crystal, space group, system, method, remark, result
CaGeN2, I-42d, -, TPSS, doubtful: it includes the strain energy of another functional's geometry, enthalpy of formation -0.70 eV atom⁻¹
ScAlO3, C2/m, "(001) slab, 19.2 Å slab", PBEsol, -, electron affinity (EA) 2.29 eV
monoclinic AlNbO4, -, "(100) slab, 17.4 Å slab", PBEsol, -, calculated smallest valence-to-conduction band gap at the same k-point 3.289 eV
Ga2Al2NAs2P, Cm, -, LDA, doubtful: it includes the strain energy of another functional's geometry, enthalpy of formation -0.47 eV atom⁻¹
ordered Mg0.25Zn0.75O, Pm-3m, "phosphorus-on-oxygen substitution (P_O) (next to 2 Mg and 4 Zn), 1 of 16 replaced", PBE+U, "doubtful: the moment doesn't fit the electron count, so bands are partly filled on this k-mesh", net spin magnetic moment per cell 0.826 μ_B; maximum site-projected spin moment 0.185 μ_B
CsSbO2, C2/c, "(001) surface, 9.4 Å film", HSE06@PBE, -, ionisation energy 5.13 eV
Ni6Cu2AgIn3, P-6m2, -, PET-OMat-S (machine-learned potential), -, bulk modulus K 112 GPa
C49 TiSi2, Cmcm, "(100) slab, 5.3 Å slab", PBEsol, -, density of electronic states g(E) within roughly 0.2 eV on either side of the Fermi level 0.821 states/eV per atom
CoNiSi4, Pmmn, "(100) slab, 7.6 Å slab", r2SCAN, -, work function Φ 5.09 eV
β-AuSe, -, "(010) slab, 5.6 Å slab", PBEsol, -, average nearest-neighbor distance 2.461 Å; slab thickness d between the centres of the outermost atoms 4.194 Å; min. internuclear distance 2.404 Å
HfTe5, -, nanosheet, PBE, -, work function Φ 4.52 eV
ordered Zr0.5Ti0.5N, R-3m, "neutral nitrogen self-interstitial (N_i), relative to the pure elements, supercell of 28 atoms", PBEsol, -, defect formation enthalpy ΔHf 3.67 eV